Calculated properties

Cl in an interstitial position in diamond-cubic germanium was studied in DD-RSH-CAM, where its dNN(Cl–Ge) at q = +1 equals 2.24 Å.
the Σ9 (221)[1-10] symmetric tilt grain boundary in bcc Mo was studied in r2SCAN meta-GGA, where its largest interstitial void radius, measured to the nearest nucleus equals 2.11 Å.
An O atom (bonded to 2 In and 2 Zn; 3.45 Å from the defect) at interstitial H (charge -1; as H on metal; nearest metals Ga at 1.5 Å, Zn at 2.5 Å, In at 2.5 Å, Ga at 3.0 Å and Zn at 3.4 Å) in amorphous InGaZnO_x (In/Ga/Zn molar ratio 1/3/2) was studied in r2SCAN meta-GGA (remark: not checked against measurements; a learned potential made the glass; usually not the lowest form at this charge; without the cell's charged background, about 0.2 eV higher per unit of positive charge; with the core hole its sign may differ), where its initial-state O 1s binding energy relative to the average for oxygen in the defect-free film equals -0.36 eV and its initial-state O 1s core-level binding energy shift relative to the same atom in the defect-free structure equals -0.06 eV.
Al on Si's site next to interstitial H in alpha-quartz SiO2 (P3221) (charge +1, spin 1/2, about C1 symmetry, nucleus: H with 1 O at 0.98 Å, part of the defect, 3.33 Å from the atom with the most spin) was studied in HSE06 hybrid DFT (remark: HSE06, which gave the structure, may spread the hole too far), where its A_iso(¹H) equals 0.06 MHz, its ¹H anisotropic hyperfine constant b (A∥ = a + 2b) equals 1.45 MHz and its Voronoi spin population of the atom equals -0.001 electrons.
Within r2SCAN meta-GGA, a Zn atom (bonded to 4 O; 3.60 Å from the defect) at interstitial H (charge +1; as a hydroxyl; nearest metals Ga at 2.4 Å, Zn at 2.4 Å, In at 3.1 Å, Ga at 3.3 Å and Ga at 3.3 Å) in a-InGaZnO4 at a low density of 5.24 g/cm³ (remark: not checked against measurements; a learned potential made the glass; without the cell's charged background, about 0.2 eV higher per unit of positive charge; with the core hole its sign may differ) is found to have an initial-state Zn 1s binding energy relative to the average for zinc in the defect-free film of -0.14 eV and an initial-state Zn 1s core-level binding energy shift relative to the same atom in the defect-free structure of -0.01 eV.
Within r2SCAN-D4//ωB97X-D3(BJ), the gas-phase dissociation Ir(OMe)2 → Ir(OMe) + OCH3 (remark: not checked against measurements; a ground state's spin is unsure) is found to have an energy required to break the bond at T = 0 K of 3.61 eV.
Within ωB97X-D3(BJ), gaseous MoO2S (name: dioxosulfidomolybdenum) is found to have a center-to-ligand Mo-O separation of 1.679 Å, a d(Mo–S) of 2.121 Å, a ∠O–Mo–O of 111 °, a θ_min(O–Mo–S) of 111 ° and a θ_max(O–Mo–S) of 112 °.
Within rev-vdW-DF2, PhEt adsorbed on Ru(0001) (PhEt: ethylbenzene) (remark: this method missed its lab check on binding energies) is found to have a ΔG_ads (harmonic approximation, 200 °C, 10 Pa) of -1.29 eV, a ΔG_ads (harmonic approximation, 300 °C, 10 Pa) of -1.00 eV and a ΔG_ads (harmonic approximation, 400 °C, 10 Pa) of -0.72 eV.
OH-covered bixbyite-type In2O3(111) with 3.4 nm⁻² bridge-bonded OH, after one-for-one Br-for-OH exchange of 2.3 OH nm⁻² (1.78 nm² supercell) was studied in rev-vdW-DF2//r2SCAN+rVV10, where its vacuum potential energy step change from the unmodified surface, relative to the deep-slab potential equals 1.19 eV.
CH3CNC(CH3)NC(CH2)CH2(ads) → CH2C(CH2)NC(CH3)NCCH2(ads) + H(ads) on Ni-terminated δ-Ni2Si(100) (axes b < a < c) was studied in optB88-vdW//rev-vdW-DF2 (remark: not checked against measurements), where its energy of reaction with all species adsorbed separately equals 0.15 eV.
A Zn atom (bonded to 3 O; to 4 O without the defect; 2.37 Å from the defect) at an O vacancy holding one H (charge +1; as H on metal; the missing O was bonded to 1 In, 1 Ga and 2 Zn; nearest metals Ga at 1.9 Å, Zn at 2.0 Å, Zn at 2.4 Å, In at 2.8 Å and Zn at 3.6 Å) in amorphous InGaZnO_x (In/Ga/Zn molar ratio 1/3/6) was studied in HSE06 on r2SCAN geometries (remark: such values missed their lab check; a learned potential made the glass), where its ⁶⁷Zn quadrupole coupling C_Q (eQV_zz/h) equals 53.9 MHz.
Within r2SCAN meta-GGA, an In atom (bonded to 4 O and 1 H; to 5 O without the defect; 2.25 Å from the defect) at an O vacancy holding one H (charge +1; as H on metal; the missing O was bonded to 3 In; nearest metals In at 2.1 Å, In at 2.3 Å, In at 2.4 Å, In at 2.9 Å and Zn at 3.2 Å) in amorphous InGaZnO_x (In/Ga/Zn molar ratio 10/1/1) (remark: such values missed their lab check, which had only other elements; a learned potential made the glass) is found to have a ¹¹⁵In quadrupolar coupling constant C_Q of 213 MHz and an EFG asymmetry parameter η of 0.87.
An O atom (bonded to 2 In and 1 Ga; 3.60 Å from the defect) at an O vacancy (charge +2; the missing O was bonded to 1 In and 2 Ga; nearest metals Ga at 2.3 Å, Ga at 2.3 Å, Ga at 2.6 Å, Ga at 2.8 Å and In at 3.1 Å) in amorphous InGaO_x (In/Ga = 1/1) was studied in HSE06 on r2SCAN geometries (remark: such values missed their lab check; a learned potential made the glass), where its C_Q (e²qQ/h) of ¹⁷O equals 6.31 MHz.
gaseous C2H (name: ethynyl radical) was studied in binary-encounter-Bethe (BEB) theory on Hartree-Fock orbitals with an ωB97M-V threshold (remark: not checked against measurements), where its Maxwellian electron-impact ionization rate coefficient at Te = 2 eV equals 7.1e-17 m³/s, its Maxwellian electron-impact ionization rate coefficient at Te = 3 eV equals 6.9e-16 m³/s, its Maxwellian electron-impact ionization rate coefficient at Te = 5 eV equals 4.9e-15 m³/s and its Maxwellian electron-impact ionization rate coefficient at Te = 10 eV equals 2.7e-14 m³/s.
a free-standing (100) film of 6 cation layers cut from antipolar orthorhombic (Pbca) ZrO2 (indexed on a 10.1 × 5.3 × 5.1 Å cell, with 1 NH3 taken up on each face per 27 Å² cell) was studied in r2SCAN+rVV10 (remark: not checked against measurements), where its surface energy per unit area (mean of both faces, relative to the crystal and free NH3 at 0 K) equals 1.17 J/m2, its excess energy over the bulk monoclinic (P21/c) polymorph and free NH3 molecules at 0 K equals 345.9 meV per cation, its energy of the parent bulk crystal relative to the bulk monoclinic (P21/c) phase equals 21.0 meV per cation and its integral adsorption energy per NH3, starting from the uncovered film (negative for exothermic uptake) equals -1.588 eV.
CH2 over Ir(111) partly covered by a (2×2) O adlayer of one-quarter monolayer in fcc threefold hollows (coverage 0.98 × 10¹⁴ cm⁻², molecular state) was studied in rev-vdW-DF2 (remark: not checked against measurements; partly dissociated, with a bond stretched by over 18%; at best metastable, as a reacted form is lower in r2SCAN+rVV10), where its adsorbate binding energy Eb (more negative = stronger binding) equals -4.21 eV.
Within transition-state theory on HSE06-D3(BJ)//r2SCAN+rVV10, the reaction Mo(cht)(CO)3 → Mo(cht)(CO)2* + CO (Mo(cht)(CO)3 = tricarbonyl(cycloheptatriene)molybdenum) at a full inhibitor layer of ethanol (bound by EtOH + OH* → C2H5O* + H2O; 5.4 per nm²), less one molecule per cell, on amorphous Al2O3 with 7.2 OH/nm² (1.11 nm² supercell, gas pressure 10 Pa) (remark: not checked against measurements; from a constrained structure, not a true saddle; one patch of a glass that a learned potential made; the slab has a lower form; with estimated vibrations) is found to have a decadic logarithm of the rate coefficient in s⁻¹ for reaction out of the adsorbed state at 250 °C of -19.3.
The band of the torsion of OH bonded to Al (6 modes per cell) on (10-10) face of AlN whose topmost Al atoms each carry one OH and whose topmost N atoms each carry one H (0.9 nm² surface cell) was studied in r2SCAN+rVV10 (remark: less sure, as it couples to atoms that were held), where its intensity-weighted centroid of the harmonic frequencies equals 512 cm⁻¹ and its ν̃_harm with H replaced by ²H equals 375 cm⁻¹.
Within DFT (PBEsol), ruthenium atoms randomly occupying aluminum lattice sites in Al3Ru2 (I4/mmm, tetragonal) (defect-to-lattice-site ratio 12.0:100, corresponding to 20% of the aluminum positions) (remark: run without spin, though such a defect may be magnetic; a cell changed shape, which a film might not allow) is found to have a DOS at EF of 0.62 states/(eV atom).
Within r2SCAN on rescaled PBEsol geometries, a free-standing (110) nanofilm (thickness 1.2 nm) of cobalt monoaluminide (CoAl) (Pm-3m, cubic) (slab of 6 atomic layers, ordered O adlayer (8.9 atoms/nm²) on the top surface) (remark: not checked against measurements) is found to have an energy of adsorption per oxygen atom from 1/2 O2, negative when bound, neglecting zero-point vibrations of -3.53 eV.
a shorted capacitor of tetragonal (P4mm) PbTiO3 (001) between SrO-ended SrVO3(001) electrodes (17 cation planes thick, ending in TiO2, cubic perovskite SrVO3 strained to fit the film, abrupt single-domain model, at the interface that the polarization points away from) was studied in r2SCAN+rVV10 (remark: not checked against measurements), where its film–electrode spacing, measured from the outermost cations to the first electrode plane equals 2.12 Å, its out-of-plane buckling of the electrode's atomic layer adjacent to the film equals 0.26 Å, its Bader charge per unit area of the electrode half nearer the interface equals 2.71 e/nm², its mean QTAIM charge of the outermost O atoms in the film equals -1.29 e and its maximum O–cation rumpling at the film's termination (positive for O outward) equals 0.28 Å.
The reaction O-H* + Hf(NMe2)4 → O-Hf(NMe2)3* + HNMe2 (Hf(NMe2)4 = tetrakis(dimethylamido)hafnium) at a full inhibitor layer of acetylacetone (enol) (bound by Hacac + OH* → C5H7O2* + H2O; 3.3 per nm²), less one molecule per cell, on amorphous HfO2 with 6.7 OH per nm² (1.19 nm² cell) was studied in HSE06-D3(BJ)//r2SCAN+rVV10 (remark: not checked against measurements; a surface atom is drawn up, over an unknown barrier; one patch of a glass that a learned potential made), where its reaction energy from the separated reactants to the adsorbed products equals -0.39 eV and its overall reaction energy, separated reactants to separated products equals 0.09 eV.
Within LC-ωPBE-D3(BJ)/SMD//B3LYP-D4, the reaction of F⁻ with the Si(SiH3)3–Cl cluster model of halogen-etched Si that breaks the Si–Cl bond in water (no further explicit waters, etchant at 1 mol/L, direct path with no adduct) (remark: this method missed its lab check; the change with temperature is unreliable; rough, as its top isn't a saddle; with so few waters the separated reactants lie too high, so the etchant seems too reactive) is found to have a lg(k/s⁻¹) per bond from Eyring theory at 80 °C and c(etchant) = 1 mol/L of 8.4.
C on As's site next to a vacancy of As in zinc-blende GaAs (F-43m) (in its lowest form at each charge) was studied in HSE06 hybrid DFT, where its relaxation volume for q = +2, EF at the VBM equals -5.2 Å³, its relaxation volume ΔV_rel of the +2 charge state, Fermi energy at the conduction band edge equals 32.3 Å³, its minimum dE_f/dε over defect orientations for biaxial tensile strain in the (001) plane, q = +2, EF at the VBM equals -5 meV/%, its largest (most positive) strain derivative of the formation energy among defect orientations, (001) biaxial tension, charge state +2, Fermi level at the valence band maximum equals 43 meV/%, its minimum ∂E_form/∂ε over orientations, uniaxial tension along [110] with lateral relaxation, charge state +2, Fermi level at Ev equals -22 meV/% and its upper limit over orientations of the formation energy vs. tensile strain slope, uniaxial stress along [110], charge +2, Fermi energy at the valence band edge equals 24 meV/%.
monoclinic (P21/c) Hf0.5Zr0.5O2 with Al on 12.5% of the cation sites, Ce on 6.25% of the cation sites and compensating vacancies on 3.12% of the O sites (stress-free, one quasi-random Hf13Zr13Al4Ce2O62 cell) was studied in DFT (PBEsol), where its mean static relative permittivity at constant strain equals 20.4, its smallest principal value of εr^S (static) equals 17.4, its intermediate principal static dielectric constant at constant strain equals 20.4 and its largest eigenvalue of the static dielectric tensor at fixed strain equals 23.3.
The reaction Hf(NEtMe)4 → C12H31HfN4* + H* (by C-H scission; Hf(NEtMe)4 = tetrakis(ethylmethylamido)hafnium) at a full inhibitor layer of 3-hexyne (bound by hexyne → C6H9* + ½ H2; 2.7 per nm²) on clean Cu(111) surface (1.48 nm² supercell, gas pressure 10 Pa) was studied in transition-state theory on r2SCAN+rVV10 (remark: not checked against measurements; a product has no bond to the surface, and might desorb; an unconfirmed saddle; the inhibitors move aside, over an unknown barrier; with estimated vibrations), where its log10 kr (reverse reaction, kr in s⁻¹) at 250 °C equals 11.3.
Within harmonic transition-state theory on rev-vdW-DF2, the elementary step MoO2(NH)Cl2* → MoO2(NH)Cl* + Cl* on β-Mo2N(001) (Mo/N termination) (remark: this method missed its lab check on barriers; the program warned about an electronic state) is found to have a base-10 logarithm of the per-site reverse rate constant in s⁻¹ at 300 °C and unit coverages of 2.1.
Within r2SCAN meta-GGA, m-phase ZrO2 (P21/c), Ge dopant at 6.25% of cation sites, non-charge-compensated O vacancies at 1.56% of O sites (stress-free, Zr30Ge2O63 SQS supercell, one configuration) (remark: not checked against measurements) is found to have a mean static relative permittivity at constant strain of 19.8, a mean optical dielectric constant of 4.87, a smallest principal value of εr^S (static) of 17.0, an intermediate principal static dielectric constant at constant strain of 20.4 and a largest eigenvalue of the static dielectric tensor at fixed strain of 22.1.
Within harmonic transition-state theory on optB88-vdW//rev-vdW-DF2, the SiH3SiHSiH3* fragmentation step giving SiH3SiH* + SiH3* on a NiSi(111) slab with an Ni/Si mixed termination (remark: the same calculation in rev-vdW-DF2 missed its lab check on barriers; an earlier saddle may be higher) is found to have a log10 kf(200 °C) in s⁻¹ of 6.6, a log10 kf(300 °C) in s⁻¹ of 7.7, a log10 kf(400 °C) in s⁻¹ of 8.4 and a base-10 logarithm of the per-site reverse rate constant in s⁻¹ at 300 °C and unit coverages of 3.4.
Within r2SCAN ΔSCF on r2SCAN+rVV10 geometries, a Hf atom (in Cl3Hf; bonded to 3 Cl, and to 2 O of the surface) of the adsorbed product of the step HfCl4 → HfCl3* + Cl* on clean (0001) surface of hexagonal La2O3 (coverage = 0.83/nm2) (remark: its lab check passed, but had no case like this; its calibration, in a metal, may not carry over; the product may have lower forms; a little less sure, as it converged slowly; less sure for a transition metal in a compound) is found to have a Hf 4f7/2 BE (vs. E_vac of the adsorbate-free surface, one-point calibration to experiment) of 20.80 eV.
Within rev-vdW-DF2, moly disulfide (MoS2) (P6_3/mmc, hexagonal) (2H, uniaxial tensile stress along [2-1-10]) (remark: the structure may change to another form before the highest stress) is found to have a true stress σ at a tensile strain of 22.5% of 16.2 GPa.
the elementary step *Al(CH3CH(CH2)CH3)3Cl → *Al(CH3CH(CH2)CH3)3 + *Cl over the Al-terminated RuAl (100) facet was studied in RPBE//rev-vdW-DF2, where its intrinsic activation energy of the surface step, from the adsorbed reactant equals 0.75 eV.